formula  system  functional  remark  result
clean ZrN(100) surface  ordered monolayer of the phosphonic acid C18H39O3P (R-PO(OH)2 → RPO3H* + ½ H2, R = octadecyl)  r2SCAN+rVV10 on rev-vdW-DF2 geometries  this kind of calculation missed its lab check  molecular areal density of lowest energy per molecule (candidates 3.18, 3.82 and 4.77) 3.82 molecules/nm²
bare anatase TiO2(101)  ordered monolayer of the carboxylic acid C8H8O2 (R-COOH → RCOO* + H*, R = benzyl, H* on a surface anion)  r2SCAN+rVV10 on rev-vdW-DF2 geometries  this kind of calculation missed its lab check  molecular areal density of lowest energy per molecule (candidates 2.58, 3.45 and 5.17) 2.58 molecules/nm²
bare Ag(111)  ordered monolayer of the thiol C11H24OS (R-SH → RS* + ½ H2, R = 11-hydroxyundecyl)  rev-vdW-DF2  this kind of calculation missed its lab check; without the metal adatoms that real thiolates bind  molecular areal density of lowest energy per molecule (candidates 3.97, 4.63 and 5.56) 4.63 molecules/nm²
hydroxylated alpha-phase Al<sub>2</sub>O<sub>3</sub> (1-102) carrying terminal OH at 4.1 nm⁻² and bridging OH at 4.1 nm⁻²  ordered monolayer of the aminosilane C22H49NSi (O-H* + R-SiMe2(NMe2) → O-SiMe2R* + HNMe2, R = octadecyl)  BEEF-vdW on rev-vdW-DF2 geometries  this kind of calculation missed its lab check  optimal packing density in terms of energy per molecule, comparing 2.05 and 2.74 2.05 molecules/nm²
β-Si<sub>3</sub>N<sub>4</sub>(0001) with surface densities of 6.0 nm⁻² for OH and 6.0 nm⁻² for NH  ordered monolayer of the silanetriol C11H24O3Si (O-H* + R-Si(OH)3 → O-Si(OH)2R* + H2O, R = undec-10-enyl)  BEEF-vdW on rev-vdW-DF2 geometries  this kind of calculation missed its lab check; the silanes aren't cross-linked  optimal packing density in terms of energy per molecule, comparing 2 and 4 2.00 molecules/nm²
bare tetragonal SrTiO3(001), SrO-ended  ordered monolayer of the sulfonic acid C18H38O3S (R-SO3H → RSO3* + H*, R = octadecyl, H* on a surface anion)  BEEF-vdW on rev-vdW-DF2 geometries  this kind of calculation missed its lab check  molecular areal density of lowest energy per molecule (candidates 2.2, 3.3 and 4.95) 2.20 molecules/nm²
clean NiAl(110) surface  ordered monolayer of the thiol C7H8S (R-SH → RS* + ½ H2, R = benzyl)  rev-vdW-DF2  this kind of calculation missed its lab check  optimal packing density in terms of energy per molecule, comparing 3.46 and 4.33 4.33 molecules/nm²
4H-SiC(0001), with one OH on each top Si atom  ordered monolayer of the aminosilane C6H17NSi (O-H* + R-SiMe2(NMe2) → O-SiMe2R* + HNMe2, R = ethyl)  BEEF-vdW on rev-vdW-DF2 geometries  this kind of calculation missed its lab check; on the hexagonally stacked one of this polytype's two terraces  molecular areal density of lowest energy per molecule (candidates 2.04, 2.44 and 3.05) 2.04 molecules/nm²
bare RuAl(110)  ordered monolayer of the phosphonic acid C8H19O3P (R-PO(OH)2 → RPO3H* + ½ H2, R = octyl)  r2SCAN+rVV10 on rev-vdW-DF2 geometries  this kind of calculation missed its lab check; r2SCAN+rVV10's magnetism here may be an artefact  optimal packing density in terms of energy per molecule, comparing 3.19 and 3.99 3.19 molecules/nm²
bare (111)-oriented aluminum surface  ordered monolayer of the thiol C11H24OS (R-SH → RS* + ½ H2, R = 11-hydroxyundecyl)  r2SCAN+rVV10 on rev-vdW-DF2 geometries  this kind of calculation missed its lab check  molecular areal density of lowest energy per molecule (candidates 3.63, 4.15 and 4.84) 3.63 molecules/nm²
bare WC(0001), ending in W  ordered monolayer of the thiol C10H5F17S (R-SH → RS* + ½ H2, R = 1H,1H,2H,2H-perfluorodecyl)  optB88-vdW on rev-vdW-DF2 geometries  this kind of calculation missed its lab check  molecular areal density of lowest energy per molecule (candidates 2.28, 2.73 and 3.42) 2.73 molecules/nm²
bare Rh(111)  ordered monolayer of the carboxylic acid C5H10O2 (R-COOH → RCOO* + ½ H2, R = butyl)  optB88-vdW on rev-vdW-DF2 geometries  this kind of calculation missed its lab check  molecular areal density of lowest energy per molecule (candidates 4.02, 4.6 and 5.36) 4.60 molecules/nm²